Calculated properties

compound & symmetry & functional & shear modulus μ [GPa] & Young's modulus of elasticity [GPa] \\
\hline
BaAgCuSiSe$_4$ & No. 82 & r2SCAN+rVV10 & 17 & 45 \\
B1 InN & - & r2SCAN meta-GGA & 110 & 275 \\
In$_{18}$As$_{15}$S$_4$ & No. 146 & r2SCAN+rVV10 & 20 & 53 \\
LiCa$_5$CoPd$_3$N$_2$ & No. 25 & r2SCAN meta-GGA & 32 & 83 \\